Simulation summary

formula, case, method, remark, result
germanium (100) surface in the 2×1 reconstruction with one hydrogen atom at each end of every dimer, "etch step (*Ge)2(*GeH)GeF + HF(g) → (*Ge)2GeF2 + *GeH2 (HF breaking the Ge-Ge dimer bond), computational cell spanning 1.28 nm² in the surface plane", HSE06-D3(BJ)//r²SCAN+rVV10, "its k-points omit Γ, so the gap may be too wide", "theoretical gap of the thin slab with its surface states (before the step) 1.75 eV; highest occupied level of the slab (before the step, relative to vacuum) -5.40 eV; lowest unoccupied level of the slab (before the step, relative to vacuum) -3.65 eV; theoretical gap of the thin slab with its surface states (at the transition state) 1.65 eV; theoretical gap of the thin slab with its surface states (with the products adsorbed) 1.83 eV"
Mn diffusion along the coincidence interface of Cu(111) with Si-terminated 3C-SiC(111), "13:9 lattice match, 13.9° rotation, strains of -1.4% and -1.4% in SiC", r2SCAN, this method missed its lab check; an idealized interface, migration barrier of the pair of substitutional Mn and a vacancy on Cu sites (along [-101]) 0.96 eV; migration barrier of the pair of substitutional Mn and a vacancy on Cu sites (along [1-21]) 0.96 eV